First-principles data

Crystal & Space group & Case & Method & Result & experiment \\
\hline
CsScS$_2$ & R-3m & - & SevenNet-l3i5 (machine-learned potential) & shear modulus (Hill average) 26.57 GPa; Young's modulus (Hill average) 67.10 GPa; elastic constant C11 84.14 GPa; elastic constant C12 27.70 GPa; elastic constant C13 27.13 GPa; elastic constant C33 92.01 GPa & - \\
ZrSn$_2$O$_6$ & P-31m & - & rigid-ion Morse (force field) & shear modulus (Hill average) 121.7 GPa; Young's modulus (Hill average) 308.8 GPa; elastic constant C11 392.9 GPa; elastic constant C12 148.8 GPa; elastic constant C13 165.9 GPa; elastic constant C33 280.4 GPa & - \\
La6N4SO & C2/m & - & MACE-MPA-0 (machine-learned potential) & shear modulus (Hill average) 49.15 GPa; Young's modulus (Hill average) 127.3 GPa; Poisson's ratio (Hill average) 0.295; longitudinal speed of sound in a polycrystal 5.029 km/s; transverse speed of sound in a polycrystal 2.713 km/s; elastic Debye temperature 335.4 K & - \\
Y3LuSb2Te2 & Cm & - & PET-OMAD-S (machine-learned potential) & shear modulus (Hill average) 23.64 GPa; Young's modulus (Hill average) 62.72 GPa; highest zone-centre vibration of the computed cell 174.9 cm⁻¹; Poisson's ratio (Hill average) 0.327; longitudinal speed of sound in a polycrystal 3.632 km/s; transverse speed of sound in a polycrystal 1.843 km/s & - \\
MgTa$_2$S$_6$ & C2/m & - & MACE-MPA-0 (machine-learned potential) & shear modulus (Hill average) 12.50 GPa; Young's modulus (Hill average) 32.49 GPa; Poisson's ratio (Hill average) 0.300; longitudinal speed of sound in a polycrystal 3.309 km/s; transverse speed of sound in a polycrystal 1.769 km/s; elastic Debye temperature 196.7 K & - \\
CdHgZnTe3 & P3m1 & - & PBEsol & shear modulus (Hill average) 15.77 GPa; Young's modulus (Hill average) 42.27 GPa; elastic constant C11 67.55 GPa; elastic constant C12 32.79 GPa; elastic constant C13 30.08 GPa; elastic constant C33 76.55 GPa & - \\
LiIrTe$_2$ & P-3m1 & - & SevenNet-l3i5 (machine-learned potential) & shear modulus (Hill average) 21.35 GPa; Young's modulus (Hill average) 54.21 GPa; elastic constant C11 102.2 GPa; elastic constant C12 47.79 GPa; elastic constant C13 31.39 GPa; elastic constant C33 28.23 GPa & - \\
BaOCl & C2/m & - & rVV10 & shear modulus (Hill average) 14.04 GPa; Young's modulus (Hill average) 37.39 GPa; Poisson's ratio (Hill average) 0.331 & - \\
herzenbergite (stannous sulfide) & - & external pressure of 4.5 GPa & PET-OMAD-S (machine-learned potential) & shear modulus (Hill average) 32.77 GPa; Young's modulus (Hill average) 84.36 GPa; Poisson's ratio (Hill average) 0.287; longitudinal speed of sound in a polycrystal 4.320 km/s; transverse speed of sound in a polycrystal 2.360 km/s; elastic Debye temperature 282.8 K & SnS (Pnma) at ambient pressure: shear modulus = 14.5 GPa (ultrasonic pulse echo), Young's modulus = 39.6 GPa (ultrasonic pulse echo), Poisson's ratio = 0.37 (ultrasonic pulse echo), longitudinal speed of sound = 3715 m/s (ultrasonic pulse echo), transverse speed of sound = 1701 m/s, or 1.701 km/s (ultrasonic pulse echo); SnS (orthorhombic layer, Pnma) at ambient pressure: Debye temperature = 300 K (calorimetric, three-dimensional Debye fit over narrow temperature range) \\
NaSrCdBi & F-43m & - & PBEsol & shear modulus (Hill average) 15.24 GPa; Young's modulus (Hill average) 38.79 GPa; elastic constant C11 48.82 GPa; elastic constant C12 18.28 GPa; elastic constant C44 15.22 GPa; Poisson's ratio (Hill average) 0.273 & - \\
CaZnGa$_2$ & R-3m & - & PET-OMAD-S (machine-learned potential) & shear modulus (Hill average) 29.26 GPa; Young's modulus (Hill average) 73.12 GPa; elastic constant C11 108.2 GPa; elastic constant C12 32.99 GPa; elastic constant C13 26.89 GPa; elastic constant C33 63.52 GPa & - \\
Na$_2$PbSnCl$_6$ & R3 & - & PET-OMAD-S (machine-learned potential) & shear modulus (Hill average) 4.03 GPa; Young's modulus (Hill average) 11.33 GPa; elastic constant C11 25.35 GPa; elastic constant C12 21.05 GPa; elastic constant C13 16.15 GPa; elastic constant C33 22.24 GPa & - \\
Cs$_2$MgSiS$_4$ & I-42m & - & PET-OMAD-S (machine-learned potential) & shear modulus (Hill average) 11.10 GPa; Young's modulus (Hill average) 29.06 GPa; elastic constant C11 44.90 GPa; elastic constant C12 9.92 GPa; elastic constant C13 6.13 GPa; elastic constant C33 108.1 GPa & - \\
Cd2HgZnSe4 & Cm & - & PET-OMat-S (machine-learned potential) & shear modulus (Hill average) 17.25 GPa; Young's modulus (Hill average) 45.97 GPa; Poisson's ratio (Hill average) 0.332; longitudinal speed of sound in a polycrystal 3.415 km/s; transverse speed of sound in a polycrystal 1.712 km/s; elastic Debye temperature 187.3 K & - \\
Ca$_2$Ag & I4/mmm & - & PET-OMAD-S (machine-learned potential) & shear modulus (Hill average) 13.78 GPa; Young's modulus (Hill average) 35.50 GPa; elastic constant C11 47.81 GPa; elastic constant C12 16.93 GPa; elastic constant C13 20.13 GPa; elastic constant C33 41.41 GPa & - \\
CuNiCo4 & F-43m & - & MACE-MPA-0 (machine-learned potential) & shear modulus (Hill average) 73.97 GPa; Young's modulus (Hill average) 197.6 GPa; elastic constant C11 275.3 GPa; elastic constant C12 163.3 GPa; elastic constant C44 89.09 GPa; Poisson's ratio (Hill average) 0.336 & - \\